We ran transition-state theory on ωB97M-V//r²SCAN+rVV10 on the reaction F* + MoOCl4 → MoOFCl4* (bound by one of its O in the place of that F) on amorphous Al2O3 with 7.2 × 10¹⁴ F atoms/cm² (1.11 nm² supercell, gas pressure 10 Pa) (remark: r2SCAN+rVV10 missed its lab check on sticking probabilities; includes a rearrangement of the surface; one patch of a glass that a learned potential made; the slab has a lower form; with estimated vibrations) and found that its log10(k/s⁻¹) from the adsorbed state at 250 °C is -1.6.

We ran transition-state theory on HSE06-D3(BJ)//r²SCAN+rVV10 on the reaction [C2H2N3]* + HfCp(NMe2)3 → NMe2* + [C2H2N3]Hf(C5H5)(NMe2)2 (HfCp(NMe2)3 = (cyclopentadienyl)tris(dimethylamido)hafnium) at a full inhibitor layer of 1,2,4-triazole (bound by triazole + OH* → C2H2N3* + H2O; 3.4 per nm²), less one molecule per cell, on amorphous SiO2 with 4.1 OH per nm² (1.45 nm² cell, gas at 10 Pa) (remark: not checked against measurements; a higher saddle may lie on the way; an unconfirmed saddle; one patch of a glass that a learned potential made; the slab has a lower form; with estimated vibrations) and found that its log10(k/s⁻¹) from the adsorbed state at 250 °C is 4.2.

We ran transition-state theory on rev-vdW-DF2//r²SCAN+rVV10 on the reaction SiMe3(NHSiMe3) → hmds* + H* (by N-H scission; SiMe3(NHSiMe3) = hexamethyldisilazane) on pristine Mo(110) (1.12 nm² supercell, gas pressure 10 Pa) (remark: this method missed its lab check on sticking probabilities; with estimated vibrations) and found that its log10(k/s⁻¹) from the adsorbed state at 250 °C is 7.2.

We ran transition-state theory on HSE06-D3(BJ)//r²SCAN+rVV10 on the reaction MoCl5 → MoCl4* + Cl* at a full inhibitor layer of butanethiol (bound by BuSH + OH* → C4H9S* + H2O; 2.7 per nm²) on a-TiO2 (4.1 OH/nm²) (1.46 nm² supercell, gas pressure 10 Pa) (remark: not checked against measurements; from a constrained structure, not a true saddle; one patch of a glass that a learned potential made; with estimated vibrations) and found that its log10(k/s⁻¹) from the adsorbed state at 400 °C is 5.3.

We ran transition-state theory on optB88-vdW//r²SCAN+rVV10 on the reaction O-H* + MoO2Cl2 → O-MoOCl2(OH)* on hydroxylated monoclinic ZrO2(-111) with 4.5 bridging OH nm⁻² (1.33 nm² supercell, gas pressure 10 Pa) (remark: r2SCAN+rVV10 missed its lab check on sticking probabilities; includes a rearrangement of the surface; with estimated vibrations) and found that its log10(k/s⁻¹) from the adsorbed state at 250 °C is 1.6.

When the reaction [C2H6N]* + Ru(EtCp)2 → EtCp* + [C2H6N]Ru(EtCp) (Ru(EtCp)2 = bis(ethylcyclopentadienyl)ruthenium) at a full inhibitor layer of bis(dimethylamino)dimethylsilane (bound by SiMe2(NMe2)2 → SiC4H12N* + C2H6N*; 1.1 per nm²) on clean TiN(100) (1.78 nm² supercell, gas pressure 10 Pa) is calculated with transition-state theory on optB88-vdW//r²SCAN+rVV10 (remark: not checked against measurements; from a constrained structure, not a true saddle; with estimated vibrations), the log10(k/s⁻¹) from the adsorbed state at 250 °C is -24.9.

We ran transition-state theory on rev-vdW-DF2//r²SCAN+rVV10 on the reaction N-H* + MoO2Br2 → N-MoOBr2(OH)* on a-Si3N4 with 4.3 NH2/nm² and 4.3 NH/nm² (1.16 nm² supercell, gas pressure 10 Pa) (remark: this method missed its lab check on sticking probabilities; a lower path may exist; its edge-sharing tetrahedra may be unusually reactive; one patch of a glass that a learned potential made; the slab has a lower form; with estimated vibrations) and found that its log10(k/s⁻¹) from the adsorbed state at 250 °C is 5.1.

We ran transition-state theory on rev-vdW-DF2//r²SCAN+rVV10 on the reaction O-[C3H9Si]* + HfCpCl3 → O-Hf(C5H5)Cl2* + [C3H9Si]Cl (HfCpCl3 = trichloro(cyclopentadienyl)hafnium) at a full inhibitor layer of (dimethylamino)trimethylsilane (bound by SiMe3(NMe2) + H* → SiC3H9* + C2H7N; 2.5 per nm²), less one molecule per cell, on a-HfO2 (6.7 OH/nm²) (1.19 nm² supercell, gas pressure 10 Pa) (remark: not checked against measurements; one patch of a glass that a learned potential made; with estimated vibrations) and found that its log10(k/s⁻¹) from the adsorbed state at 250 °C is -7.0.

We ran transition-state theory on rev-vdW-DF2//r²SCAN+rVV10 on the reaction MoOCl3* + H2 → MoHCl3(OH)* on MoOCl4-reacted AlN(0001) (N-H* → N-MoOCl3*, HCl byproduct) with an initial termination of NH2 on 3/4 and NH3 on 1/4 of the top Al sites (1.00 nm² supercell, gas pressure 10 Pa) (remark: not checked against measurements; the polar slab has an unscreened field; the precursor's own reaction is doubtful; the reference surface relaxed to a lower form; with estimated vibrations) and found that its log10(k/s⁻¹) from the adsorbed state at 250 °C is -8.6.

We ran transition-state theory on optB88-vdW//r²SCAN+rVV10 on the reaction Hf(NMe2)4 → C8H23HfN4* + H* (by C-H scission; Hf(NMe2)4 = tetrakis(dimethylamido)hafnium) at a full inhibitor layer of CF3COOH (bound by CF3COOH → C2OF3* + O* + ½ H2; 3.4 per nm²) on pristine W(110) (1.48 nm² supercell, gas pressure 10 Pa) (remark: not checked against measurements; from a constrained structure, not a true saddle; the adsorbed precursor is ionized, so this holds only at about one per cell; with estimated vibrations) and found that its log10(k/s⁻¹) from the adsorbed state at 250 °C is 12.8.

We ran transition-state theory on optB88-vdW//r²SCAN+rVV10 on the reaction BuSH → C4H9S* + H* (by C-H scission; BuSH = butanethiol) on pristine Pt(111) (1.07 nm² supercell, gas pressure 10 Pa) (remark: r2SCAN+rVV10 missed its lab check on sticking probabilities; its electronic state is in doubt; with estimated vibrations) and found that its log10(k/s⁻¹) from the adsorbed state at 250 °C is 3.6.

We ran transition-state theory on optB88-vdW//r²SCAN+rVV10 on the reaction HfCp(OMe)3 → Hf(C5H5)(OMe)2* + OMe* (HfCp(OMe)3 = (cyclopentadienyl)trimethoxohafnium) on amorphous WO3 with 4.1 OH per nm² (a model of tungsten's native oxide) (1.46 nm² cell, gas at 10 Pa) (remark: r2SCAN+rVV10 missed its lab check on sticking probabilities; a lower path may exist; a structure isn't fully relaxed; one patch of a glass that a learned potential made; other bonds change too; the adsorbed molecule has a nearly broken bond; with estimated vibrations) and found that its log10(k/s⁻¹) from the adsorbed state at 250 °C is 8.7.

We ran transition-state theory on rev-vdW-DF2//r²SCAN+rVV10 on the reaction O-H* + Ru(chd)(CO)3 → O-Ru(CO)3(chd·H)* (Ru(chd)(CO)3 = tricarbonyl(1,3-cyclohexadiene)ruthenium) on Cu2O(100) surface bearing 5.6 bridging OH groups per nm², representing the native oxide of copper (1.43 nm² supercell, gas pressure 10 Pa) (remark: this method missed its lab check on sticking probabilities; a lower path may exist; with estimated vibrations) and found that its log10(k/s⁻¹) from the adsorbed state at 250 °C is -1.5.

When the reaction MoCp2H2 → MoH(C5H5)2* + H* (opening one of the surface's Si-Si bonds; MoCp2H2 = bis(cyclopentadienyl)dihydridomolybdenum) on Si(100)-(2×1), with one H on each dimer atom (1.18 nm² cell, gas at 10 Pa) is calculated with transition-state theory on optB88-vdW//r²SCAN+rVV10 (remark: r2SCAN+rVV10 missed its lab check on sticking probabilities), the log10(k/s⁻¹) from the adsorbed state at 250 °C is -1.8.

When the reaction [C6H13S]* + Ru(EtCp)2 → EtCp* + [C6H13S]Ru(EtCp) (Ru(EtCp)2 = bis(ethylcyclopentadienyl)ruthenium) at a full inhibitor layer of hexanethiol (bound by HexSH → C6H13S* + ½ H2; 6.1 per nm²), less one molecule per cell, on bare Cu(111) (1.48 nm² cell, gas at 10 Pa) is calculated with transition-state theory on optB88-vdW//r²SCAN+rVV10 (remark: not checked against measurements; a lower path may exist; an inhibitor lifts off the surface, over an unknown barrier; from a constrained structure, not a true saddle; with estimated vibrations), the log10(k/s⁻¹) from the adsorbed state at 250 °C is -46.1.

When the reaction O-[C3H9Si]* + Hf(NMe2)4 → O-Hf(NMe2)3* + [C3H9Si]NMe2 (Hf(NMe2)4 = tetrakis(dimethylamido)hafnium) at a full inhibitor layer of (dimethylamino)trimethylsilane (bound by SiMe3(NMe2) + H* → SiC3H9* + C2H7N; 2.7 per nm²), less one molecule per cell, on amorphous MoO3 with 4.1 OH/nm² (model of the native oxide on Mo) (1.46 nm² supercell, gas pressure 10 Pa) is calculated with transition-state theory on optB88-vdW//r²SCAN+rVV10 (remark: not checked against measurements; from a constrained structure, not a true saddle; its electronic state is in doubt; may be too low, as electrons probably enter the slab's coarsely sampled conduction band; one patch of a glass that a learned potential made; with estimated vibrations), the log10(k/s⁻¹) from the adsorbed state at 250 °C is -16.3.

When the reaction Si-H* + AsH3 → Si-AsH2* + H2 on Si0.5Ge0.5(100)-(2×1), with one H on each dimer atom (1.22 nm² cell, gas at 10 Pa) is calculated with transition-state theory on rev-vdW-DF2//r²SCAN+rVV10 (remark: this method missed its lab check on sticking probabilities; one random arrangement of the alloy; with estimated vibrations), the log10(k/s⁻¹) from the adsorbed state at 250 °C is -5.5.

When the reaction benzotriazole → C6H4N3* + H* (by N-H scission) on pristine Ru(0001) (1.01 nm² supercell, gas pressure 10 Pa) is calculated with transition-state theory on optB88-vdW//r²SCAN+rVV10 (remark: r2SCAN+rVV10 missed its lab check on sticking probabilities; with estimated vibrations), the log10(k/s⁻¹) from the adsorbed state at 250 °C is 7.0.

We ran transition-state theory on rev-vdW-DF2//r²SCAN+rVV10 on the reaction aniline → NHPh* + H* (by N-H scission) on clean RuO2(110) (1.18 nm² supercell, gas pressure 10 Pa) (remark: this method missed its lab check on sticking probabilities; its electronic state is in doubt; r2SCAN+rVV10's magnetism here may be an artefact) and found that its log10(k/s⁻¹) from the adsorbed state at 250 °C is 11.0.

We ran transition-state theory on optB88-vdW//r²SCAN+rVV10 on the reaction MoF6 → MoF5* + F* (with one of the surface's O pulled off it and onto the Mo in the product's settled form) on a-Ta2O5 (4.7 OH/nm²) (1.27 nm² supercell, gas pressure 10 Pa) (remark: r2SCAN+rVV10 missed its lab check on sticking probabilities; includes a surface proton's move; one patch of a glass that a learned potential made; the slab has a lower form; with estimated vibrations) and found that its log10(k/s⁻¹) from the adsorbed state at 250 °C is 7.6.